DFT results

| Compound | Space group | Case | lab value | Theory | Remark | net magnetic moment μ [μ_B/atom] |
|---|---|---|---|---|---|---|
| TiTaO₄ | Pnc2, orthorhombic | - | - | DFT (PBEsol) | - | 0.2 |
| Fe₃Co | Cmmm, orthorhombic | ε_[001] = +1.5%, uniaxial | unstrained Fe3Co (phase not stated): saturation moment per atom = 2.5 μB (approximate peak value of Fe-Co alloys near this composition) | LDA (VWN) | - | 2.1 |
| Co₄Al₃Fe | P4/mmm, tetragonal | biaxially strained by +3% in the (100) plane, cell otherwise fixed | - | DFT (PBE) | - | 0.7 |
| Sr₂MnMoO₆ | Fm-3m, cubic | pressure: 2 GPa | - | optB88-vdW | doubtful | 0.1 |
| MnLi | Pm-3m, cubic | - | - | DFT-LDA | - | 0.0 |
| CoBC | P-6m2, hexagonal | - | - | DFT (PBEsol) | - | 0.5 |
| Gd2Pt3Pd4In16 | Cmmm | - | - | PBE+U | - | 0.6 |
| Na₂Mg₂NiGa | Fmmm, orthorhombic | - | - | DFT (PBE) | - | 0.0 |